{"formula": "VSc2FeO6", "sg": "No. 1", "xc": "r2SCAN+U", "mass-specific isochoric heat capacity at 298 K [J/g·K]": 0.652}
{"formula": "MnNiCa2O6", "sg": "No. 149", "case": "calculated at 600 K", "xc": "r2SCAN+U", "median group speed of heat-carrying modes in the direction of best heat conduction [km/s]": 5.8, "median τ of heat-carrying phonons along the κ_max direction [ps]": 3.3}
{"formula": "CuSrSb", "sg": "No. 194", "case": "calculated at 300 K", "xc": "r2SCAN+rVV10", "median mean free path of heat carriers [nm]": 26, "median speed of heat-carrying phonons [km/s]": 2.1, "median lifetime of heat-carrying phonons [ps]": 13}
{"formula": "cubic magnesium peroxide", "case": "positive charge carriers (holes)", "xc": "PBEsol on HSE06 bands", "remark": "The power factor isn't converged with the carriers' mesh of wavevectors; At their thermal speed the carriers would travel less than 0.5 nm between collisions, so transport in bands, which the calculation assumes, doesn't hold", "drift mobility μ_d at T = 300 K [cm²/Vs]": 3.4, "weighted mobility (T = 300 K) [cm²/Vs]": 88, "carrier diffusion coefficient at 300 K [cm²/s]": 0.088, "transport lifetime τ_tr at 300 K [fs]": 7.9, "acoustic-phonon resistivity share ρ_ac/ρ to the nearest 5%": 10, "m*_cond(300 K) [mₑ]": 4.0}
{"formula": "YSbF8", "sg": "No. 11", "xc": "DFT (r2SCAN)", "centre of the most intense infrared absorption band [cm-1]": 616, "maximum IR mode intensity [km/mol]": 330, "summed IR intensity ΣI_IR [km/mol]": 2361, "largest ω_LO among the polar modes [cm-1]": 722}
{"formula": "Ni3Nb3C", "sg": "No. 227", "xc": "DFT (r2SCAN)", "Nb RMS displacement per axis at 0 K [Å]": 0.037, "Ni RMS displacement per axis at 0 K [Å]": 0.042, "C RMS displacement per axis at 0 K [Å]": 0.051}
{"formula": "AlSrSiH", "sg": "No. 156", "xc": "DFT (r2SCAN)", "vibrational free energy at 50 K [meV atom⁻¹]": 77, "vibrational free energy at 100 K [meV atom⁻¹]": 75, "vibrational free energy at 200 K [meV atom⁻¹]": 63, "vibrational free energy at 298 K [meV atom⁻¹]": 44, "vibrational free energy at 600 K [meV atom⁻¹]": -50, "vibrational free energy at 1000 K [meV atom⁻¹]": -227}
{"formula": "MnFeTi2O6", "sg": "P1", "xc": "PBEsol+U", "remark": "signs depend on the cell's orientation", "piezoelectric coefficient e21 [C/m2]": 0.03, "piezoelectric coefficient e22 [C/m2]": -0.10, "piezoelectric coefficient e23 [C/m2]": 0.07, "piezoelectric coefficient e24 [C/m2]": -0.16, "piezoelectric coefficient e25 [C/m2]": -0.12, "piezoelectric coefficient e26 [C/m2]": -0.20}